First-principles data

Calculations on In_Ga in GaAlB2N4 in Cm, no. 8 (substituted fraction x = 1/4) with PBE0@PBE yield a calculated largest energy gap near the Fermi level of 5.367 eV and a calculated energy gap between occupied and unoccupied states of 5.367 eV.
With r2SCAN meta-GGA, we obtain for ThCo2Si2 in I4/mmm, no. 139 (remark: doubtful: it includes the strain energy of another functional's geometry) a formation energy of -0.75 eV/atom.